First-principles data

- Co2Ge2Tb in I4/mmm: r2SCAN Néel temperature excluding 4f moments 127 K, magnetic ordering temperature in the mean-field approximation with 4f moments omitted 183 K, θ_CW without 4f moments -258 K, magnon bandwidth W 224 meV, maximum magnon velocity v_max 96 km s⁻¹, spin-wave velocity along the slowest direction 34 km s⁻¹